Calculated properties

r2SCAN+rVV10 run on (001) monoclinic Sc2CoSiGe surface (No. 12), film thickness 8.3 Å finished: calculated E_g = 0.00 eV
HSE06 run on (0001) hexagonal Li2ZnSi surface (No. 194), film thickness 8.1 Å finished: calculated E_g = 0.00 eV